Calculated properties

baddeleyite-type NbON, start: HSE06 | G0W0@HSE06 (with r²SCAN's spin-orbit coupling added) | minimum direct G0W0 band gap with spin-orbit coupling (HSE06 starting point): 2.92 eV | minimum direct gap minus fundamental gap (G0W0 on HSE06, with spin-orbit coupling): 0.11 eV